MoP2 [Cmc21], +1.5% uniaxial strain along [100], other dimensions held; r²SCAN; mean NN distance 2.274 Å; minimum first-shell distance around P 2.163 Å; maximum distance from P to its first-shell neighbors 2.163 Å
O₁₁SrTa₄ [P6₃22, hexagonal], ε = +2% along [1-100], all other strain components zero; r²SCAN; mean NN distance 2.013 Å; minimum first-shell distance around Sr 2.541 Å; maximum distance from Sr to its first-shell neighbors 2.686 Å
Bi₄Cd₅Sr [P-3m1, trigonal], ε = +1% along [11-20], all other strain components zero; r²SCAN; mean NN distance 3.062 Å; minimum first-shell distance around Cd 2.986 Å; maximum distance from Cd to its first-shell neighbors 3.345 Å
MgSe₂Sn [P4/mmm, tetragonal], lattice fixed to that of MgPbSe₂; r²SCAN; mean NN distance 2.941 Å; average of the 6 shortest interatomic distances from the Sn site 2.949 Å